Computed values

| Compound | Space group | Functional | Result |
|---|---|---|---|
| PrW4C4 | #87 | r²SCAN | energy relative to the most stable decomposition products 62 meV per atom; total DOS at the Fermi energy 0.47 per eV per atom |
| Sr2PdC3 | #156 | r²SCAN | energy relative to the most stable decomposition products 34 meV per atom; total DOS at the Fermi energy 0.28 per eV per atom |
| Mg6AuPb2 | P-62m | r²SCAN | energy relative to the most stable decomposition products 13 meV per atom; total DOS at the Fermi energy 0.29 per eV per atom |
| CsSb4F13 | #5 | r²SCAN | energy relative to the most stable decomposition products -7 meV per atom |
| ThIrSi | #194 | r²SCAN | energy relative to the most stable decomposition products 25 meV per atom; total DOS at the Fermi energy 0.88 per eV per atom |
| Li2BaSn | #59 | r²SCAN+rVV10 | energy relative to the most stable decomposition products -36 meV per atom; total DOS at the Fermi energy 0.07 per eV per atom |
| Ti2NbIn | #123 | r²SCAN | energy relative to the most stable decomposition products -17 meV per atom; total DOS at the Fermi energy 0.92 per eV per atom |
| PtSiS | #61 | r²SCAN | energy relative to the most stable decomposition products 5 meV per atom |